{"formula": "HgSb3", "sg": "I4/mmm", "case": "keeping the HgBi3 lattice", "xc": "r2SCAN", "avg. NN distance rNN [angstrom]": 3.391, "mean bond length between the Sb site and its 14 nearest neighbours [angstrom]": 3.615}
{"formula": "WSTe", "case": "sheet", "xc": "PBE", "a-axis length [angstrom]": 3.366, "avg. NN distance rNN [angstrom]": 2.538, "distance between the outermost atomic planes [angstrom]": 3.393, "minimum first-shell coordination distance d_min of W [angstrom]": 2.443, "longest W bond length in the first coordination shell [angstrom]": 2.727}